[PBEsol ΔSCF on r2SCAN+rVV10 geometries] hydroxylated (1̄11) surface of monoclinic HfO₂ with 2.3 terminal and 2.3 bridging OH groups per nm², C atom (bonded to 3 H and C; one of 6 alike) of intact adsorbed W(NtBu)2(NMe2)2, areal coverage of 0.57 per square nanometer (remark: its lab check passed, but had no case like this; at best metastable, as a reacted form is lower): C 1s core-level binding energy (CLBE, from the surface's pre-adsorption vacuum level, aligned to one measured peak) = 289.97 eV